Computed values

| compound | symmetry | case | method | remark | result |
|---|---|---|---|---|---|
| monoclinic Sr$_2$Ca$_2$MgCdP$_4$ | No. 8 | +1% strain applied along the [100] axis | MACE-MPA-0+D3(BJ) (machine-learned potential) | - | energy relative to the unstrained structure 0.527 meV per atom; longitudinal stress in uniaxial tension (+) or compression (−) 0.710 GPa |
| orthorhombic lanthanum cuprate | - | biaxially strained by -3% in the (001) plane | SevenNet-l3i5 (machine-learned potential) | - | energy relative to the unstrained structure 14.14 meV per atom; avg. in-plane stress (+ = tension) -5.473 GPa |
| monoclinic niobium diarsenide | No. 12 | biaxially strained by -1.2% in the (001) plane | BEEF-vdW | - | energy relative to the unstrained structure 4.830 meV per atom; avg. in-plane stress (+ = tension) -3.394 GPa |
| cubic Pd$_6$Cu$_2$B | No. 225 | +3% (001) biaxial strain, out-of-plane dimension fixed | r²SCAN | doubtful | energy relative to the unstrained structure 24.59 meV per atom |
| trigonal CdZnSe$_2$ | No. 156 | biaxially strained by -3.6% in the (0001) plane | GGA-PBEsol | - | energy relative to the unstrained structure 21.69 meV per atom; avg. in-plane stress (+ = tension) -3.811 GPa |
| post-perovskite magnesium metagermanate | - | +1% (001) biaxial strain, out-of-plane dimension fixed | rigid-ion Morse (force field) | - | energy relative to the unstrained structure 2.713 meV per atom; avg. in-plane stress (+ = tension) 4.461 GPa |
| tetragonal niobium arsenide | No. 109 | +1.12% shear, axes [001] and [110] | PET-OMat-S+D3(BJ) (machine-learned potential) | - | energy relative to the unstrained structure 0.749 meV per atom; shearing stress 1.175 GPa |
| orthorhombic Mg$_3$CdF$_8$ | No. 65 | biaxially strained by -1.5% in the (100) plane | GGA-PBEsol | - | energy relative to the unstrained structure 4.435 meV per atom; avg. in-plane stress (+ = tension) -3.494 GPa |
| monoclinic Ti$_4$Ru$_6$Bi$_2$SbAs | No. 8 | biaxially strained by -2% in the (001) plane | GGA-PBEsol | - | energy relative to the unstrained structure 13.48 meV per atom; avg. in-plane stress (+ = tension) -6.410 GPa |
| Cu4Zn5 | I4/mmm | +2% biaxial strain in the (001) plane | PET-MAD-S 1.6 (machine-learned potential) | doubtful: it relaxed to a cell whose proportions differ from the given one's by over 8% | energy relative to the unstrained structure 1.389 meV per atom; avg. in-plane stress (+ = tension) 0.491 GPa |
| K4HgP2 | R-3m | +0.5% biaxial strain in the (11-20) plane | LDA | - | energy relative to the unstrained structure 0.231 meV per atom; avg. in-plane stress (+ = tension) 0.223 GPa |
| CoPd2 | Immm | +2.25% biaxial strain in the (001) plane | GGA-PBEsol | doubtful | energy relative to the unstrained structure 13.51 meV per atom |
| 2H-CuGaO2 | P63/mmc | +2% uniaxial strain along [0001] | MACE-MPA-0 (machine-learned potential) | - | energy relative to the unstrained structure 4.782 meV per atom; longitudinal stress in uniaxial tension (+) or compression (−) 6.669 GPa |
| CoNi6Sb | P4/mmm | -0.5% biaxial strain in the (110) plane | PET-OMat-S (machine-learned potential) | - | energy relative to the unstrained structure 0.517 meV per atom; avg. in-plane stress (+ = tension) -1.407 GPa |
| rhombohedral Fe$_4$NiGa$_2$ | No. 166 | biaxially strained by -0.75% in the (0001) plane | PET-OMat-S (machine-learned potential) | - | energy relative to the unstrained structure 1.450 meV per atom; avg. in-plane stress (+ = tension) -2.619 GPa |
| rhombohedral Mn$_6$Te$_5$S | No. 146 | -0.8% strain applied along the [11$\bar{2}$0] axis | PET-OMat-S (machine-learned potential) | - | energy relative to the unstrained structure 0.207 meV per atom; longitudinal stress in uniaxial tension (+) or compression (−) -0.377 GPa |
| α-zinc phosphide | No. 137 | biaxially strained by -3% in the (001) plane | PET-OMAD-S+D3(BJ) (machine-learned potential) | - | energy relative to the unstrained structure 11.19 meV per atom; avg. in-plane stress (+ = tension) -3.555 GPa |
| trigonal Cu$_7$Ag$_2$ | No. 162 | +1.5% shear, axes [0001] and [1$\bar{1}$00] | EAM (force field) | - | energy relative to the unstrained structure 0.374 meV per atom; shearing stress 0.605 GPa |
| rhombohedral LaY$_2$B$_6$ | No. 166 | +3% (0001) biaxial strain, out-of-plane dimension fixed | PET-OMat-S (machine-learned potential) | - | energy relative to the unstrained structure 15.61 meV per atom; avg. in-plane stress (+ = tension) 5.452 GPa |
| rhombohedral Sn$_2$SiGe$_2$ | No. 160 | biaxially strained by +2.4% in the (0001) plane | GFN1-xTB (tight binding) | - | energy relative to the unstrained structure 8.244 meV per atom; avg. in-plane stress (+ = tension) 1.913 GPa |
| rhombohedral MnTeS$_2$ | No. 166 | biaxially strained by +2% in the (0001) plane | CHGNet 0.3.0 (machine-learned potential) | - | energy relative to the unstrained structure 2.707 meV per atom; avg. in-plane stress (+ = tension) 0.964 GPa |
| monoclinic Ge$_6$SnSi$_3$C$_6$ | No. 6 | biaxially strained by -1% in the (001) plane | GGA-PBEsol | - | energy relative to the unstrained structure 3.274 meV per atom; avg. in-plane stress (+ = tension) -3.689 GPa |
| AuSbO2 | R-3m | -3% biaxial strain in the (0001) plane, other dimensions held | MACE-MPA-0 (machine-learned potential) | - | energy relative to the unstrained structure 14.90 meV per atom; avg. in-plane stress (+ = tension) -4.891 GPa |
| cubic VGaF$_3$ | No. 221 | biaxially strained by +1% in the (001) plane | SevenNet-0 (machine-learned potential) | - | energy relative to the unstrained structure 1.014 meV per atom; avg. in-plane stress (+ = tension) 1.100 GPa |